Simulation summary

According to r²SCAN, Ba2InSn3 (Fmmm) has an optical reflectivity R at 450 nm of 43 %, an optical reflectivity R at 550 nm of 46 %, an optical reflectivity R at 633 nm of 47 % and an optical reflectivity R at 650 nm of 47 %.
According to r2SCAN shifted to the HSE06 gap with spin–orbit coupling, AgPb(BF4)F2 (P1) has a refractive index n for 589 nm light polarised at 38° to the c axis of 1.59, a 589 nm refractive index along an indicatrix axis inclined at 5° to a of 1.62 and a refractive index for 589 nm light polarised at an angle of 11° to the b-axis of 1.64.